Computed values

Within ωB97M-V//r2SCAN+rVV10, CHF$_3$ adsorbate on a dried a-SiO$_2$ slab with strained, exposed Si and 1.4 free OH groups/nm² (molecular adsorption, coverage 0.69 nm⁻²) (remark: the same calculation in r2SCAN+rVV10 missed its lab check; one small patch, and a learned potential made the glass; the surface is metastable, as it has a lower form) is found to have an adsorption energy E$_{ads}$ (negative = exothermic) of -0.44 eV.

Within LAK on r2SCAN geometries, an O atom (bonded to 4 In; 3.88 Å from the defect) at an O vacancy holding one H (charge -1; as H on metal; the missing O was bonded to 3 In and 1 Zn; nearest metals Ga at 1.7 Å, In at 1.7 Å, In at 2.5 Å, In at 2.9 Å and Zn at 3.2 Å) in amorphous InGaZnO_x (In/Ga/Zn molar ratio 4/1/1) (remark: such values missed their lab check; a learned potential made the glass; metals trap two of the electrons, and in HSE06 such forms are almost never as stable as charge +1) is found to have a ¹⁷O NMR quadrupolar coupling parameter C_Q of -2.47 MHz.

The 13 O atoms (those within 4 Å of the defect) at an O vacancy (charge 0; the missing O was bonded to 1 In, 1 Ga and 2 Zn; nearest metals In at 1.7 Å, Ga at 1.7 Å, Zn at 2.4 Å, Zn at 2.8 Å and In at 3.6 Å) in amorphous InGaZnO4 was studied in r2SCAN (remark: not checked against measurements; a learned potential made the glass), where its site-averaged initial-state O 1s CLBE shift relative to the same sites without the defect equals -0.15 eV.

The O–vacancy complex (O$_\text{N}$–V$_\text{Al}$) in wurtzite aluminum nitride [P6$_3$mc, #186] (charge 0, spin 1, about Cs symmetry, nucleus: Al with 4 N at 1.82 to 1.92 Å, 3.14 Å from the atom with the most spin, mean of 2 alike) was studied in PBEsol on HSE06 geometries (remark: the isotropic part lacks core polarization), where its ²⁷Al Fermi contact coupling A$_{iso}$ equals -6.14 MHz and its ²⁷Al anisotropic hyperfine constant b (A∥ = a + 2b) equals -0.34 MHz.